AgGe2Te3 (C2/c), (010) plane strained biaxially by +2% by r2SCAN meta-GGA → density of states within about 0.4 eV of the Fermi energy 0.440 states/eV per atom, strain energy 5.714 meV per atom, half-trace of the in-plane stress tensor (compression negative) 1.806 GPa
Au2NiPd3 (P4/mmm), spin-polarized, FM by BLYP → density of states within about 0.4 eV of the Fermi energy 0.929 states/eV per atom, degree of spin polarisation around EF -40.48 %, max. atomic spin moment ms 0.844 Bohr magnetons
Chevrel-phase Mo6US8 by PBEsol+SOC → density of states within about 0.4 eV of the Fermi energy 0.463 states/eV per atom, max. atomic spin moment ms 1.814 Bohr magnetons, largest magnitude of the atomic orbital moment μL 2.956 Bohr magnetons
VW3S6Se2 (P3m1), under 4 GPa pressure by r2SCAN+D3(BJ) → density of states within about 0.4 eV of the Fermi energy 0.093 states/eV per atom, degree of spin polarisation around EF -49.07 %, max. atomic spin moment ms 0.821 Bohr magnetons
La8Sb3As2S3 (C2/m), [001] axis strained by +1%, remaining dimensions unchanged by optB88-vdW → density of states within about 0.4 eV of the Fermi energy 0.405 states/eV per atom
Au3CuMn2 (Cmmm), [001]–[100] shear strain: +3.6% by DFT (PBEsol) → density of states within about 0.4 eV of the Fermi energy 0.606 states/eV per atom, max. atomic spin moment ms 3.786 Bohr magnetons, strain energy 4.835 meV per atom, shear component of the stress tensor 2.875 GPa
Al5NbTi6 (Cmmm) by rVV10 → density of states within about 0.4 eV of the Fermi energy 0.898 states/eV per atom
PdAgCuO4 (Imma) by WC → density of states within about 0.4 eV of the Fermi energy 0.481 states/eV per atom
Ag2CoSc3 (Cmmm), (001) plane strained biaxially by -1.2% by DFT (PBEsol) → density of states within about 0.4 eV of the Fermi energy 0.782 states/eV per atom, strain energy 2.118 meV per atom, half-trace of the in-plane stress tensor (compression negative) -1.235 GPa
AlSn5Co6 (Cmmm), AFM, alternating (001) planes by r2SCAN meta-GGA → density of states within about 0.4 eV of the Fermi energy 0.387 states/eV per atom, max. atomic spin moment ms 1.048 Bohr magnetons, total energy with respect to the ferromagnetically initialised solution 65.90 meV per Co atom
Ni9TiZrY (R3m) by vdW-DF2 → density of states within about 0.4 eV of the Fermi energy 1.086 states/eV per atom
Hf3Sc5N8 (R-3m) by r2SCAN+rVV10 → density of states within about 0.4 eV of the Fermi energy 0.197 states/eV per atom
Ba3CaSn2O9 (P-3m1), -2% biaxial strain in the (10-10) plane by r2SCAN meta-GGA → density of states within about 0.4 eV of the Fermi energy 0.819 states/eV per atom, strain energy 7.790 meV per atom, half-trace of the in-plane stress tensor (compression negative) -3.903 GPa
CoMoV3Ti3 (Fmmm) by DFT-LDA → density of states within about 0.4 eV of the Fermi energy 1.265 states/eV per atom
Ni6SiGe (R-3m), +0.5% uniaxial strain along [0001] by DFT (PBEsol) → density of states within about 0.4 eV of the Fermi energy 0.657 states/eV per atom, strain energy 0.224 meV per atom, σ (uniaxial, tension positive) 1.639 GPa
Li2GaMnSe4 (P2/m), spins alternating (010) planes by r2SCAN meta-GGA → density of states within about 0.4 eV of the Fermi energy 0.295 states/eV per atom, max. atomic spin moment ms 3.818 Bohr magnetons